| compound | space group | system | method | result |
|---|---|---|---|---|
| GeIr3LaSi | P6/mmm | ε_biax = -1.5% in the (0001) plane | DFT (PBEsol) | volume 16.7 Å³/atom |
| BN | - | ultrathin sheet, +2.4% uniaxial strain along the shortest lattice vector | r2SCAN meta-GGA | ionization potential 6.07 eV |